Simulation summary

ZrTi2N3 [P-3m1], (10-10) surface, 5.4 Å film by PBE -> density of electronic states g(E) within roughly 0.2 eV on either side of the Fermi level 0.556 states/eV per atom
WMoSi4 [P4/mmm], (110) surface, 4.6 Å film by PBE -> density of electronic states g(E) within roughly 0.2 eV on either side of the Fermi level 0.713 states/eV per atom
TiSi [#65], (100) slab, 9.1 Å film by PBE -> density of electronic states g(E) within roughly 0.2 eV on either side of the Fermi level 0.836 states/eV per atom
ZrTiN2 [#59] by revPBE -> density of electronic states g(E) within roughly 0.2 eV on either side of the Fermi level 0.334 states/eV per atom
Sr2LaTaAs4 [#12], (100) slab, 7.1 Å film by revPBE -> density of electronic states g(E) within roughly 0.2 eV on either side of the Fermi level 0.555 states/eV per atom
TiCrSi2 [#44] by PBEsol -> density of electronic states g(E) within roughly 0.2 eV on either side of the Fermi level 0.527 states/eV per atom, mean Fermi speed 3.331 10⁵ m/s, Hill-averaged shear modulus GH 83.47 GPa, E_VRH 215.6 GPa, νH 0.292, vL (polycrystal) 7.597 km/s
PdBr2 [#166], free-standing 2D crystal, 1 layer by r²SCAN -> density of electronic states g(E) within roughly 0.2 eV on either side of the Fermi level 2.175 states/eV per atom
TiGeSi [Fdd2], (010) surface, 10.8 Å film by PBEsol -> density of electronic states g(E) within roughly 0.2 eV on either side of the Fermi level 0.661 states/eV per atom
CoNiGeSi [Pmc21] by r²SCAN -> density of electronic states g(E) within roughly 0.2 eV on either side of the Fermi level 0.301 states/eV per atom
GaSbTe3 [#160] by PBE+D3(BJ) -> density of electronic states g(E) within roughly 0.2 eV on either side of the Fermi level 0.326 states/eV per atom
Ru2PSb [#31], (100) slab, 7.9 Å film by PBEsol -> density of electronic states g(E) within roughly 0.2 eV on either side of the Fermi level 0.786 states/eV per atom
NbMo [#65], (010) slab, 9.1 Å film by r²SCAN -> density of electronic states g(E) within roughly 0.2 eV on either side of the Fermi level 0.901 states/eV per atom
HfNi2GaAs [#107], (100) slab, 5.7 Å film by PBEsol -> density of electronic states g(E) within roughly 0.2 eV on either side of the Fermi level 0.608 states/eV per atom
δ′-NbN [#194], (10-10) slab, 10.2 Å film by rVV10 -> density of electronic states g(E) within roughly 0.2 eV on either side of the Fermi level 0.533 states/eV per atom
hexagonal close-packed Ru, (10-10) slab, 9.3 Å film by PBEsol -> density of electronic states g(E) within roughly 0.2 eV on either side of the Fermi level 1.223 states/eV per atom
LaIr2As2 [P4/nmm], (110) surface, 6.5 Å film by PBE -> density of electronic states g(E) within roughly 0.2 eV on either side of the Fermi level 0.579 states/eV per atom
TiNiSi2 [#59], (100) slab, 5.8 Å film by PBEsol -> density of electronic states g(E) within roughly 0.2 eV on either side of the Fermi level 0.543 states/eV per atom
ZrTiGeSi3 [#5], (100) slab, 4.3 Å film by PBEsol -> density of electronic states g(E) within roughly 0.2 eV on either side of the Fermi level 0.538 states/eV per atom
α-Zr [P63/mmc], (0001) surface, 15.4 Å film by optB88-vdW -> density of electronic states g(E) within roughly 0.2 eV on either side of the Fermi level 1.282 states/eV per atom
hexagonal close-packed Y by PBE -> density of electronic states g(E) within roughly 0.2 eV on either side of the Fermi level 1.943 states/eV per atom, mean Fermi speed 2.593 10⁵ m/s
WRuO4 [#65] by PBE -> density of electronic states g(E) within roughly 0.2 eV on either side of the Fermi level 0.453 states/eV per atom
α-W, (110) slab, 4.5 Å film by PBE -> density of electronic states g(E) within roughly 0.2 eV on either side of the Fermi level 0.946 states/eV per atom
NiSi2 [Fm-3m], (111) surface, 12.4 Å film by PBE -> density of electronic states g(E) within roughly 0.2 eV on either side of the Fermi level 0.302 states/eV per atom
RbSmTe2 [#166] by WC -> density of electronic states g(E) within roughly 0.2 eV on either side of the Fermi level 2.081 states/eV per atom, mean Fermi speed 0.704 10⁵ m/s, spin polarization around the Fermi energy 94.72 %, largest on-site spin moment 5.422 μ_B